First-principles data

| Crystal | Case | Theory | Remark | Result |
|---|---|---|---|---|
| Cl–Tl pair (neutral atoms, isolated) | ΔE = E$_{pair}$ − ΣE_atom, lowest electronic state identified | scalar-relativistic LDA | not checked against measurements | E$_{int}$ at R = 0.3 Å 8017.2 eV; E$_{int}$ at R = 0.35 Å 5407.4 eV; E$_{int}$ at R = 0.4 Å 3758.0 eV; E$_{int}$ at R = 0.45 Å 2671.0 eV; E$_{int}$ at R = 0.5 Å 1945.3 eV; E$_{int}$ at R = 0.6 Å 1102.1 eV |
| As–W pair (neutral atoms, isolated) | ΔE = E$_{pair}$ − ΣE_atom, lowest electronic state identified | scalar-relativistic PBE0 | not checked against measurements; lacks spin-orbit coupling, which matters here | E$_{int}$ at R = 1 Å 186.6 eV; E$_{int}$ at R = 1.1 Å 118.6 eV; E$_{int}$ at R = 1.2 Å 76.28 eV; E$_{int}$ at R = 1.3 Å 48.79 eV; E$_{int}$ at R = 1.4 Å 30.62 eV; E$_{int}$ at R = 1.5 Å 18.18 eV |
| V–Zr pair (neutral atoms, isolated) | ΔE = E$_{pair}$ − ΣE_atom, lowest electronic state identified | scalar-relativistic CCSD(T) | not checked against measurements | E$_{int}$ at R = 0.35 Å 4282.9 eV; E$_{int}$ at R = 0.4 Å 2952.3 eV; E$_{int}$ at R = 0.45 Å 2115.3 eV; E$_{int}$ at R = 0.5 Å 1555.5 eV; E$_{int}$ at R = 0.6 Å 883.8 eV; E$_{int}$ at R = 0.7 Å 521.9 eV |
| He–Re pair (neutral atoms, isolated) | ΔE = E$_{pair}$ − ΣE_atom, lowest electronic state identified | scalar-relativistic CCSD(T) | not checked against measurements; lacks spin-orbit coupling, which matters here | E$_{int}$ at R = 2 Å 0.982 eV; E$_{int}$ at R = 2.2 Å 0.628 eV; E$_{int}$ at R = 2.4 Å 0.392 eV; E$_{int}$ at R = 2.6 Å 0.237 eV; E$_{int}$ at R = 2.8 Å 0.138 eV; E$_{int}$ at R = 3 Å 0.077 eV |
| an isolated pair of neutral Zn and Mo atoms | lowest electronic state found, relative to the separate atoms | scalar-relativistic LDA | not checked against measurements | E$_{int}$ at R = 0.7 Å 576.4 eV; E$_{int}$ at R = 0.8 Å 336.3 eV; E$_{int}$ at R = 0.9 Å 206.3 eV; E$_{int}$ at R = 1 Å 130.4 eV; E$_{int}$ at R = 1.1 Å 83.54 eV; E$_{int}$ at R = 1.2 Å 53.76 eV |
| Nb–Bi pair (neutral atoms, isolated) | ΔE = E$_{pair}$ − ΣE_atom, lowest electronic state identified | scalar-relativistic ωB97M-V | not checked against measurements | E$_{int}$ at R = 0.9 Å 470.3 eV; E$_{int}$ at R = 1 Å 300.2 eV |
| Br–Te pair (neutral atoms, isolated) | ΔE = E$_{pair}$ − ΣE_atom, lowest electronic state identified | scalar-relativistic PBE0 | not checked against measurements | E$_{int}$ at R = 0.3 Å 10709.3 eV; E$_{int}$ at R = 0.35 Å 7301.0 eV; E$_{int}$ at R = 0.4 Å 5108.0 eV; E$_{int}$ at R = 0.45 Å 3603.0 eV; E$_{int}$ at R = 0.5 Å 2626.4 eV; E$_{int}$ at R = 0.6 Å 1504.4 eV |
| Xe–Pt pair (neutral atoms, isolated) | ΔE = E$_{pair}$ − ΣE_atom, lowest electronic state identified | scalar-relativistic PBE0 | not checked against measurements; lacks spin-orbit coupling, which matters here | E$_{int}$ at R = 1.2 Å 139.2 eV; E$_{int}$ at R = 1.3 Å 88.98 eV; E$_{int}$ at R = 1.4 Å 56.94 eV; E$_{int}$ at R = 1.5 Å 36.25 eV; E$_{int}$ at R = 1.6 Å 22.78 eV; E$_{int}$ at R = 1.8 Å 8.241 eV |